Calculated properties

formula	space group	case	functional	remark	result
ScNiSi3	Cmmm	conduction electrons	r²SCAN with spin–orbit coupling	The undoped crystal's own electrons and holes change the coefficient by 10 μV/K or more up to 10²¹ per cm³ at 300 K, up to 10²¹ at 600 K and up to 10²¹ at 900 K, and the second set's often at heavier doping and lower temperature too. Those values, of which some even have their sign reversed, hang on the overlap, and on giving electrons and holes the same relaxation time	Seebeck coefficient at 600 K (doping 1e+18 per cm³) 5 μV/K; Seebeck coefficient at 600 K (doping 1e+19 per cm³) 5 μV/K; Seebeck coefficient at 600 K (doping 1e+20 per cm³) 5 μV/K; Seebeck coefficient at 600 K (doping 1e+21 per cm³) 7 μV/K
MoNiP8	P-31c	valence-band holes	r²SCAN with spin–orbit coupling	The undoped crystal's own electrons and holes change the coefficient by 10 μV/K or more up to 10²¹ per cm³ at 300 K, up to 10²¹ at 600 K and up to 10²¹ at 900 K, and the second set's often at heavier doping and lower temperature too. Those values hang on the overlap, and on giving electrons and holes the same relaxation time. r2SCAN can close a real gap	Seebeck coefficient at 600 K (doping 1e+18 per cm³) 8 μV/K; Seebeck coefficient at 600 K (doping 1e+19 per cm³) 9 μV/K
delta-BiB3O6	-	conduction electrons	r²SCAN with spin–orbit coupling	-	Seebeck coefficient at 600 K (doping 1e+18 per cm³) -680 μV/K; Seebeck coefficient at 600 K (doping 1e+19 per cm³) -482 μV/K; Seebeck coefficient at 600 K (doping 1e+20 per cm³) -285 μV/K; Seebeck coefficient at 600 K (doping 1e+21 per cm³) -109 μV/K
La3CuSiSe7	P63	electrons	HSE06 with spin–orbit coupling	-	Seebeck coefficient at 600 K (doping 1e+21 per cm³) -32 μV/K
C4H14F5N2Sc	Ibam	conduction electrons	HSE06 with spin–orbit coupling	-	Seebeck coefficient at 600 K (doping 1e+18 per cm³) -834 μV/K; Seebeck coefficient at 600 K (doping 1e+19 per cm³) -636 μV/K; Seebeck coefficient at 600 K (doping 1e+20 per cm³) -437 μV/K; Seebeck coefficient at 600 K (doping 1e+21 per cm³) -236 μV/K
Sb2Te2Se	R3m	electrons	r²SCAN with spin–orbit coupling	The undoped crystal's own electrons and holes change the coefficient by 10 μV/K or more up to 10¹⁸ per cm³ at 300 K, up to 10¹⁹ at 600 K and up to 10²⁰ at 900 K, and the second set's often at heavier doping and lower temperature too. Those values, of which some even have their sign reversed, hang on the gap, and on giving electrons and holes the same relaxation time. r2SCAN usually makes a gap too narrow. HSE06 gives these bands a gap of 0.28 eV	Seebeck coefficient at 600 K (doping 1e+18 per cm³) -20 μV/K
γ-In2Se3	-	valence-band holes	HSE06 with spin–orbit coupling	-	Seebeck coefficient at 600 K (doping 1e+18 per cm³) 659 μV/K; Seebeck coefficient at 600 K (doping 1e+19 per cm³) 462 μV/K; Seebeck coefficient at 600 K (doping 1e+20 per cm³) 270 μV/K; Seebeck coefficient at 600 K (doping 1e+21 per cm³) 101 μV/K
K2ThF6	P-62m	valence-band holes	HSE06 with spin–orbit coupling	The holes are so heavy that they may hop rather than move in bands, which the calculation assumes	Seebeck coefficient at 600 K (doping 1e+18 per cm³) 824 μV/K; Seebeck coefficient at 600 K (doping 1e+19 per cm³) 626 μV/K; Seebeck coefficient at 600 K (doping 1e+20 per cm³) 427 μV/K; Seebeck coefficient at 600 K (doping 1e+21 per cm³) 229 μV/K